Simulation summary

Crystal & Symmetry & System & Functional & DOS within ~0.4 eV of E$_{F}$ [states/eV per atom] \\
\hline
YZrIr intermetallic & #157 & neutral nitrogen in an interstitial position (N$_{i}$), cell size N$_{atoms}$ = 27 & r²SCAN & 0.843 \\
lanthanum rhodium aluminum silicide LaRhAl$_{4}$Si$_{2}$ & #123 & neutral rhodium vacancy (V$_{Rh}$), cell size N$_{atoms}$ = 32 & PBEsol & 0.389 \\
NbPt$_{9}$Zn$_{2}$ intermetallic & #123 & neutral platinum vacancy (V$_{Pt}$) (site 2 of 4), cell size N$_{atoms}$ = 24 & r²SCAN & 0.602 \\
HfZnGa$_{2}$ intermetallic & #123 & - & r²SCAN & 0.246 \\